DFT results

At the r2SCAN level, the barium palladium copper antimonide Ba2Pd3CuSb4 in P-4m2 shows an electrons per atom (filled shells, Ba 5p) of 6.0, a band centre from the Fermi level (filled shells, Ba 5p) of -13.48 eV, an electrons per atom (filled shells, Pd 4d) of 9.4, a band centre from the Fermi level (filled shells, Pd 4d) of -3.17 eV, an electrons per atom (filled shells, Cu 3d) of 9.8 and a band centre from the Fermi level (filled shells, Cu 3d) of -2.80 eV.

Measurements on ZnAs2O4 (leiteite, P21/c) find a density of 4.62 g/cm³ (single crystal). At the r2SCAN level, zinc metaarsenite (ZnAs2O4) in P4_2/mbc shows an energy above hull of 20 meV/atom, a cohesive energy of 4.04 eV/atom and a density of 4.64 g/cm³.

At the r2SCAN level, BaMg4Al intermetallic in Pmma shows a quadrupole coupling size (Al) of 3.70 MHz and a highest NQR line (Al) of 1.10 MHz.

According to r2SCAN, Sc3RuAl2 intermetallic in P4/mmm has a plasma frequency of 3.68 eV, a rms Fermi velocity of 5.53 ×10⁵ m/s, a resistivity times mean free path of 21.9 ×10⁻¹⁶ Ω m², a lowest plasma frequency of 3.62 eV, a highest plasma frequency of 3.80 eV and a resistivity times mean free path along best axis of 21.7 ×10⁻¹⁶ Ω m².

According to r²SCAN+rVV10, LaI2Cl in Cmcm has an energy above hull of 29 meV/atom, a cohesive energy of 4.23 eV/atom, a density of 4.89 g/cm³ and a formation energy with spin-orbit coupling of -2.102 eV/atom.

At the r2SCAN level, PtCuAg2 intermetallic in Pmm2 shows a field gradient Vzz (Cu) of -1.74 ×10²¹ V/m², a field gradient's asymmetry (Cu) of 0.83, a quadrupole coupling size (Cu) of 9.27 MHz and a highest NQR line (Cu) of 5.14 MHz.

At the r²SCAN+rVV10 level, Hg2Sb3Br in C2/c shows a formation energy of -0.17 eV/atom.

According to r2SCAN, Pb2EuAtF5 in P4/nmm has a volume of 19.8 Å³/atom.

At the r2SCAN level, La5N4F in Immm shows an absorption of a small sphere in water (400 to 700 nm) of 7.8 μm²/μm³ and an absorption of a small sphere in water (700 to 1350 nm) of 31 μm²/μm³.

According to r2SCAN, Nb2Fe3Sn intermetallic in P6_3/mmc has a mean Bader basin volume (Nb) of 16.1 Å³, a mean Bader basin volume (Fe) of 13.4 Å³ and a mean Bader basin volume (Sn) of 18.9 Å³.

At the r2SCAN level, nickel digermanide (NiGe2) in Fm-3m shows a plasma frequency of 6.59 eV, a rms Fermi velocity of 8.59 ×10⁵ m/s and a resistivity times mean free path of 10.3 ×10⁻¹⁶ Ω m².

Experiment gives Ta2Al (P42/mnm) a density of 12.774 g/cm³ (X-ray). According to r2SCAN, sigma-Ta2Al in P42/mnm has a shear modulus of 107 GPa, a Young's modulus of 268 GPa, a Poisson ratio of 0.26, a density of 12.7 g/cm³, a hydrostatic bulk modulus of 185 GPa and a universal anisotropy index of 0.07.